Calculated properties

crystal, space group, case, method, result
C16H20S2, P-1, under 4 GPa pressure, DSH, calculated band gap 4.12 eV
1T-NbS2, P-3m1, -1% uniaxial strain along [0001], r²SCAN+D3(BJ), volume 19.0 Å³ per atom